Computed values

Within DFT-r2SCAN, ScZr5 (space group Cm) (at 1 GPa) is found to have a DOS within ~0.2 eV of EF of 0.708 states/eV per atom. Within evGW0@r2SCAN, LiC2O2 (space group C2/m) is found to have a theoretical bandgap of 5.4 eV. MnHg3Se4 (space group P-43m) was studied in MACE-MPA-0 (machine-learned potential), where its heat of formation equals -0.3 eV atom⁻¹. Mn2FePb3 (space group Cmmm) was studied in PET-OMat-S (machine-learned potential) (remark: without LO-TO splitting), where its highest phonon wavenumber at q = 0 (without LO–TO splitting) equals 220 cm-1. Within PET-OMAD-S (machine-learned potential), ordered Ba0.5Ca0.5HgAs (space group P-3m1) (remark: without LO-TO splitting) is found to have a highest phonon wavenumber at q = 0 (without LO–TO splitting) of 165 cm-1. ordered Ga0.4Al0.6N (space group Imm2) was studied in HSE06+BSE, where its refractive index at λ = 589 nm from the Bethe–Salpeter equation equals 2.277. Co2RuNi2Al5 (space group P4mm) was studied in DFT-PBEsol, where its DOS within ~0.2 eV of EF equals 0.464 states/eV per atom, its spin polarization near EF equals 5.29 % and its maximum atom-resolved spin moment equals 0.292 μ_B. FeCo3Pt (space group P21/m) (+1.5% biaxial strain in the (001) plane) was studied in DFT-PBEsol, where its V/N equals 12 Å³/atom.